Calculated properties

We ran r²SCAN on a random alloy of Y1.75Gd0.25O3 (Ia-3) and found that its mixing enthalpy ΔH_mix is 1.2 meV per atom, its regular solution parameter Ω is 0.027 eV per shared site, its net spin magnetic moment per atom is 0.00 μB/atom, its calculated density is 5.37 g cm⁻³ and its relative volume deviation from Vegard's law is 0.0 %.

When v_{Te} in Zn2TeSe (Cm) (site at 0.68 0 0.54, multiplicity 2, Wyckoff letter a) is calculated with DD-RSH-CAM (remark: further charges may be stable), the (0/2+) charge transition level above the VBM is 1.21 eV, the (0/2+) charge transition level below the CBM is 1.39 eV, the (2-/0) charge transition level above the VBM is 2.09 eV and the (2-/0) charge transition level below the CBM is 0.50 eV.

When the (0001) surface of Sr2Zn2Sb2O (P63/mmc) (ending in Zn over Sb, from the bulk band edges) is calculated with HSE, the ionization potential (IP) is 4.8 eV.

When Sc4Se3S2 (C2/m) is calculated with r²SCAN, the volume is 22 A^3/atom.

We ran r²SCAN on the (211) facet of filled skutterudite LaRu4As12 (top layer Ru (out of LaRu2), then As) and found that its E_vac − EF is 4.5 eV.

When interstitial Al in BaAl4S7 (Pmn21) (in the growth that favours it most) is calculated with r2SCAN with HSE06 band edges (remark: further charges may be stable), the formation energy with the Fermi level at midgap is 1.51 eV.

We ran r2SCAN+rVV10 with HSE06 band edges on v_{In} in Ag2In2SeS3 (C2) (remark: further charges may be stable) and found that its unpaired electron count at charge +2 is 1, its unpaired electron count at charge +1 is 0.00, its unpaired electron count at charge 0 is 1 and its unpaired electron count at charge -1 is 0.00.

When In on Sn's site in Sn5(BF4)F9 (P21/c) (site 4e at 0.38 0.16 1.0) is calculated with HSE, the (-/+) charge transition level above the VBM is 2.05 eV and the (-/+) charge transition level below the CBM is 2.88 eV.

When v_{Sc} in Cu2ScInO4 (P-3m1) is calculated with r2SCAN with HSE06 band edges (remark: further charges may be stable), the (3-/2-) charge transition level above the VBM is 1.20 eV and the (3-/2-) charge transition level below the CBM is 0.91 eV.

We ran r2SCAN+rVV10 on the (0001) facet of hafnium disulfide (P6_3/mmc) (top layer S, then Hf) and found that its cleavage energy Ecl is 12.2 meV Å⁻² and its average surface stress (fxx + fyy)/2 (positive in tension) is 0.0 N/m.

When interstitial S in Ag3NbS4 (P-43m) is calculated with HSE, the (0/+) charge transition level above the VBM is 0.18 eV, the (0/+) charge transition level below the CBM is 2.38 eV, the (-/0) charge transition level above the VBM is 2.08 eV and the (-/0) charge transition level below the CBM is 0.47 eV.

When Al_{Sn} in MgZnSn2As4 (I-4) (defect at 2d (0, 0.5, 0.75), synthesis conditions under which it forms most readily) is calculated with r2SCAN+rVV10 with HSE06 band edges, the formation energy with the Fermi level at midgap is 0.46 eV.

We ran r²SCAN on the (110) facet of YAg2 (I4/mmm) (top layer YAg2, then YAg2) and found that its average surface stress (fxx + fyy)/2 (positive in tension) is 1.3 N/m.

We ran r2SCAN+rVV10 with HSE06 band edges on Te_{i} in HgCd2Te3 (Cmc2_1) and found that its (+/2+) charge transition level above the VBM is 0.19 eV, its (+/2+) charge transition level below the CBM is 0.88 eV, its (0/+) charge transition level above the VBM is 0.27 eV and its (0/+) charge transition level below the CBM is 0.79 eV.

We ran r²SCAN on In on Hf's site next to N on O's site in monoclinic HfO2 (P21/c) and found that its E(d = 4.6 Å) − E(nearest pair) for q = -2 (lowest found) is -0.05 eV and its E(d = 4.92 Å) − E(nearest pair) for q = -2 (lowest found) is -0.08 eV.

When F_{Te} in CaAcAgTe3 (P2_1/m) (Wyck. 2e, frac. coords 0.57 0.25 0.34, defect's lowest-energy growth limit) is calculated with r2SCAN+rVV10 with HSE06 band edges, the formation energy with the Fermi level at midgap is 1.84 eV.

We ran HSE on CaMgCl4 (P2/m) and found that its theoretical bandgap in the monolayer limit is 7.04 eV.

When Al_{Si} in silicon diselenide (P2_1/c) (Wyckoff position 4e at (0.16, 0.15, 0.28)) is calculated with r2SCAN+rVV10 with HSE06 band edges (remark: further charges may be stable), the (-/0) charge transition level above the VBM is 0.84 eV and the (-/0) charge transition level below the CBM is 2.25 eV.

When the (100) facet of Ti3Sn7O20 (Cmmm) (top layer 5 O, then Ti3Sn7O10) is calculated with r²SCAN, the change in distance of the outermost O atoms from the slab midplane on relaxation is 0.03 Å.

We ran r2SCAN+rVV10 on the (100) facet of CuC4ONH7Cl (C2/m) (top layer O (out of CuC2ONH2), then H (out of 3 H), C, CH2, 2 H (out of 3 H), CuC2NH2 (out of CuC2ONH2) and 2 Cl, from the bulk band edges) and found that its ionization potential (IP) is 5.4 eV.

We ran HSE on v_{Se} in Mg4TeSe3 (R3m) (site at 0 0 0.55, multiplicity 3, Wyckoff letter a) (remark: further charges may be stable) and found that its (0/2+) charge transition level above the VBM is 1.18 eV and its (0/2+) charge transition level below the CBM is 1.27 eV.

When v_{O} in Zr(PO4)F (C2/c) (frac. coords [0.16, 0.01, 0.41], Wyckoff symbol 8f) is calculated with r2SCAN with HSE06 band edges, the 0–0 transition energy for hole capture starting from charge state -1 is 5.40 eV, the reorganisation energy λ for hole capture by a centre of charge -1 is 1.04 eV, the mean energy of the phonons coupled to hole capture by a centre of charge -1 is 87 meV, the lower bound to the Huang-Rhys S factor for hole capture at a centre in charge state -1 is 12.0, the classical hole capture barrier from the configuration coordinate diagram (initial charge -1) is 4.56 eV and the peak photon energy emitted if hole capture by the -1 charge state is radiative is 4.36 eV.

We ran HSE on Hf on In's site next to Mg on Zn's site in InGaZnO4 (P2/m) (an ordered alloy) and found that its binding energy (EF at the VBM, isolated defects minus complex) is 0.06 eV, its binding energy (EF at midgap, isolated defects minus complex) is 0.06 eV, its binding energy (EF at the CBM, isolated defects minus complex) is 0.06 eV and its binding energy (neutral defects, isolated defects minus complex) is 0.06 eV.

When the (111) facet of Sr4As2Te (Fd-3m) (top layer a half-occupied layer of As, then Te) is calculated with r2SCAN+rVV10, the E_surf is 0.8 J/m2.